r2SCAN+rVV10 gives an O atom (in C8H24N4O3Ta; bonded to H and O) of the adsorbed product of the step O-Ta(NMe2)4* + O3 → O-Ta(NMe2)3(NMeCH2-OOOH)* (earlier: Ta(NMe2)5 binds at O-H and loses NMe2 as HNMe2) on hydroxylated α-cristobalite SiO2(101) (single silanols, 4.9 OH/nm²) (θ = 0.61 nm⁻²) (remark: the product may have lower forms) a bond length O-H of 0.97 Å, a bond length O-O of 1.41 Å and a height above the adsorbate-free surface's top heavy atom of 1.3 Å.
r2SCAN+rVV10 gives a surface O atom (bonded to H and Zn, and to Zn of the adsorbate; donating an H bond to O; 0.6 Å above the adsorbate-free surface's top heavy atom) beside intact adsorbed ZnEt2 on (0001)-oriented wurtzite-phase ZnO, surface-hydroxylated to 5.6 bridging OH groups/nm² (θ = 0.92 nm⁻²) (remark: the slab has an unscreened polarization field; at best metastable, as a reacted form is lower; a bond of the surface opens) a bond length O-H of 1.00 Å, a bond length O-Zn of 1.96 Å, a bond length O-Zn (to the adsorbate) of 1.91 Å and a hydrogen-bond length from H to its acceptor (donated to O) of 1.71 Å.